RuTi (Pm-3m), dissolved Ga, rich limits set by the pure elements or spontaneous vacancies, ignoring other compounds | RPBE on r2SCAN geometries (remark: the same calculation in r2SCAN missed its lab check; this route is in doubt) | Ru-rich equilibrium activation enthalpy of diffusion via V_Ru, with its most stable site as the zero of energy 8.57 eV | equilibrium Ea for Ti-vacancy-assisted diffusion from the ground-state site, Ru-rich 4.53 eV | equilibrium Ea for Ru-vacancy-assisted diffusion from the ground-state site, Ti-rich 4.85 eV | Ti-rich equilibrium activation enthalpy of diffusion via V_Ti, with its most stable site as the zero of energy 6.73 eV